Calculated properties

1. C12H16N2O4S2 [P2_1]: r2SCAN+rVV10 hole mass (along b) 16 m_e
2. Sr3YAl8 [R3m]: r2SCAN mean Bader basin volume (Sr) 19.1 Å³, mean Bader basin volume (Y) 18.5 Å³, mean Bader basin volume (Al) 24.3 Å³